Compound & Symmetry & Theory & Volume [Å³/atom] \\
\hline
Al7BN8 & P3m1 & r2SCAN & 9.8 \\